[r2SCAN+D4 with independent particles and HSE06's gap] WTe2 (P-6m2): spread in the absorption edge across light polarizations = 0.86 eV